With r²SCAN+rVV10, we obtain for Rb₂YBiS₄ (R-3m) a ρ_calc of 4.48 g/cm^3, an E_compound − E_competing phases of 4 meV atom⁻¹ and a cohesive energy Ec of 4.16 eV atom⁻¹.

With DD-r²SCANH with spin-orbit coupling, we obtain for rutile GeO2 (P42/mnm) a calculated band-gap energy of 5.08 eV. Experimentally, it has a band gap of 4.6 eV (rutile).

Calculations on SbPO4 (Fddd) with r2SCAN yield an average volume per atom of 19.8 Å³ per atom.

With r²SCAN+U+rVV10, we obtain for ordered K₀.₅Na₀.₅MnO₂ (Pmmn) a magnetization M of 0.00 μB per atom.

Calculations on MnFeO(PO₄) (C2/c) with r²SCAN+U+rVV10 yield an average volume per atom of 11.4 Å³ per atom.

Calculations on CoV₃O₆ (R3) with r²SCAN+rVV10 yield a magnetization M of 0.20 μB per atom.

Calculations on LaFe2Rh2 (I4/mmm) with PBE yield an average volume per atom of 18.4 Å³ per atom.

Calculations on Cs₃Au₃Sb₂ (R-3m) with PBE yield an E_f of -0.50 eV atom⁻¹.

Calculations on Fr₂HfI₆ (Fm-3m) with HSE06 yield a calculated band-gap energy of 3.06 eV.

Calculations on Co₂P (dicobalt phosphide) (Amm2) with r²SCAN with spin-orbit coupling in second variation yield an orbital contribution μL to the moment of the most magnetic atom in r²SCAN of 0.060 μB.

Calculations on VOF (vanadium(III) oxyfluoride) (P2₁3) with HSE06 yield a calculated minimum direct band gap of 1.83 eV.

With r2SCAN, we obtain for Mn₂Co₂C (P4/mmm) an incompressibility of 149 GPa.